Simulation summary

[r2SCAN meta-GGA] Sc2GeSi in P21/m: free-carrier plasma energy without interband screening = 3.88 eV, minimum principal-axis bare plasma energy ħω_p,min = 2.16 eV, lowest-energy plasmon = 16.20 eV, percentage of solar radiation absorbed by an opaque slab = 51 %, luminous transmittance of a 10 nm thick film = 32 %, width of the photon-energy range with hyperbolic dispersion = 0.31 eV
[r2SCAN meta-GGA] Zn2Rh3Nb in P4/mmm: free-carrier plasma energy without interband screening = 3.17 eV, lowest-energy plasmon = 13.27 eV, percentage of solar radiation absorbed by an opaque slab = 44 %, luminous transmittance of a 10 nm thick film = 22 %, width of the photon-energy range with hyperbolic dispersion = 0.00 eV, ⟨ε_2^inter⟩ (800–2500 nm) = 40
[r2SCAN meta-GGA] Ag2RbCs2F7 in I4/mmm: free-carrier plasma energy without interband screening = 2.20 eV, minimum principal-axis bare plasma energy ħω_p,min = 0.06 eV, lowest-energy plasmon = 2.02 eV, photon-energy span of the clear window above the plasmon = 7.20 eV, −ε′/ε″ (633 nm) = 0.84, percentage of solar radiation absorbed by an opaque slab = 54 %
[r2SCAN meta-GGA] CaRhIr2Ga4 in R-3m: free-carrier plasma energy without interband screening = 3.53 eV, minimum principal-axis bare plasma energy ħω_p,min = 1.73 eV, lowest-energy plasmon = 17.69 eV, percentage of solar radiation absorbed by an opaque slab = 46 %, luminous transmittance of a 10 nm thick film = 23 %, width of the photon-energy range with hyperbolic dispersion = 0.00 eV
[r2SCAN meta-GGA] Ta2AuAl3 in P63/mmc: free-carrier plasma energy without interband screening = 2.64 eV, minimum principal-axis bare plasma energy ħω_p,min = 2.14 eV, lowest-energy plasmon = 19.79 eV, percentage of solar radiation absorbed by an opaque slab = 46 %, luminous transmittance of a 10 nm thick film = 19 %, width of the photon-energy range with hyperbolic dispersion = 0.00 eV
[r2SCAN meta-GGA] Y2CoSi3 in P6/mmm: free-carrier plasma energy without interband screening = 3.22 eV, minimum principal-axis bare plasma energy ħω_p,min = 3.04 eV, lowest-energy plasmon = 16.34 eV, percentage of solar radiation absorbed by an opaque slab = 51 %, luminous transmittance of a 10 nm thick film = 31 %, width of the photon-energy range with hyperbolic dispersion = 0.00 eV
[r2SCAN meta-GGA] Ta3Nb2W in P21/m: free-carrier plasma energy without interband screening = 6.96 eV, minimum principal-axis bare plasma energy ħω_p,min = 5.62 eV, lowest-energy plasmon = 22.57 eV, −ε′/ε″ (633 nm) = 0.05, percentage of solar radiation absorbed by an opaque slab = 33 %, luminous transmittance of a 10 nm thick film = 26 %
[r2SCAN meta-GGA] Mg3Cu4Al7 in C2/m: free-carrier plasma energy without interband screening = 5.73 eV, minimum principal-axis bare plasma energy ħω_p,min = 4.94 eV, lowest-energy plasmon = 14.83 eV, −ε′/ε″ (633 nm) = 0.59, percentage of solar radiation absorbed by an opaque slab = 25 %, luminous transmittance of a 10 nm thick film = 13 %